Computed values

Formula; System; Functional; Remark; Shortest bond length Al-O [Å]; Longest bond length Al-O [Å]; Shortest bond length Al-O (to the surface) [Å]; Longest bond length Al-O (to the surface) [Å]; Height above the adsorbate-free surface's top heavy atom [Å]
hydroxylated α-Al2O3(0001), with 15.3 bridging OH per nm²; "Al atom (in C4H10AlO2; bonded to 2 O, and to 3 O of the surface) of the adsorbed product of the step O-AlMe(OiPr)* + H2O2 → O-Al(OMe)(OiPr)* + H2O (earlier: AlMe2(OiPr) monomer binds at O-H and loses Me as CH4), coverage 0.73 per nm²"; r2SCAN+rVV10; the product may have lower forms; 1.72; 1.78; 1.77; 2.23; 1.3